DFT results

[DFT-r2SCAN] Be3CdZn2Te6 (space group P3m1): hole mass (harmonic mean over directions) = 0.405 m_e
[DFT-r2SCAN] Cs2NaSeTaTe3 (space group Cm): hole mass (harmonic mean over directions) = 0.882 m_e, highest zone-centre vibration of the computed cell = 275.6 cm⁻¹, energy of mixing from Cs2NaTaSe4 and Cs2NaTaTe4 in the I-42m structure = -0.650 meV/atom
[DFT-r2SCAN] Cu2Sb-type AlGeMn, +1% uniaxial strain parallel to [001]: mean transverse strain = -0.248 %
[WC] AlN (space group F-43m), +3% biaxial strain in the (001) plane: energy relative to the unstrained cell = 14.02 meV/atom, mean in-plane stress, positive in tension = 7.040 GPa
[DFT-PBEsol] YPdGa6 (space group P4/mmm): elastic constant C44 = 24.55 GPa, Poisson's ratio (Hill average) = 0.428, longitudinal speed of sound in a polycrystal = 3.890 km/s, transverse speed of sound in a polycrystal = 1.382 km/s, elastic Debye temperature = 178.3 K
[DFT-r2SCAN] AuNNiSr2 (space group P4/mmm): resistivity at 300 K = 15.8 μΩ cm
[r2SCAN+D3(BJ)] SeTeZr (space group P-3m1) (remark: without LO-TO splitting): top optical phonon = 248 cm⁻¹
[DFT-PBEsol] AgAlS4Si (space group I-4), biaxial ε_∥ = +1%, (001) plane: theoretical smallest direct gap = 2.990 eV
[WC] Ti5Pt3 (space group P-4m2): theoretical band gap = 0.00 eV
[PET-MAD-S 1.6 (machine-learned potential)] C2NbV2 (space group R-3m): shear modulus (Hill average) = 131.2 GPa, Young's modulus (Hill average) = 326.1 GPa, elastic constant C11 = 446.1 GPa, elastic constant C12 = 89.56 GPa, elastic constant C13 = 107.3 GPa, elastic constant C33 = 406.3 GPa
[DFT-PBEsol] AgAu3Ti2 (space group P4mm), constrained to the Sc2Au3Ag lattice: density of states within about 0.2 eV of the Fermi level = 0.661 states/eV per atom, spin polarisation near the Fermi level = 37.48 %, largest spin moment on one atom = 0.387 μB, Drude plasma energy (mean over directions) = 2.365 eV, Drude plasma energy (in the basal plane) = 2.628 eV, Drude plasma energy (along c) = 1.722 eV
[DFT-PBEsol] CuAgHgI4 (space group I-4): longitudinal speed of sound in a polycrystal = 2.087 km/s, transverse speed of sound in a polycrystal = 1.126 km/s, elastic Debye temperature = 115.8 K